Computed values

crystal, space group, system, method, total magnetic moment per atom [μB/atom]
Pt5Ni, Cmmm, "(010) surface, 17.4 Å film", rMS-RPBEl, 0.28